At the rev-vdW-DF2 level, cyclo[C(CO)CHCHCHCH]* on Ir(100) (remark: this method missed its lab check) shows an adsorption energy (negative if bound) of -4.08 eV and a formation energy (against H2O(g), CH4(g) and H2(g)) of 5.09 eV.
At the optB88-vdW//rev-vdW-DF2 level, the SiH₄ adsorbate on Mo(110) precovered with acetylacetonate (acac) at an areal density of 1.7 nm⁻² (1.75 nm² cell, acac: acetylacetonate) (remark: the same calculation in rev-vdW-DF2 missed its lab check on clean surfaces; the layer rearranges into a higher form than its reference, and a lower one may exist; an adsorbed state may be short-lived; it may split as it lands; the search may have missed a lower arrangement of the layer) shows an adsorption energy (negative if bound) of -2.01 eV.